DFT results

[DFT-r2SCAN] Heusler HoPd₂Sn, (110) slab, top layer HoPd₂Sn, then HoPd₂Sn: surface energy = 1.10 J/m²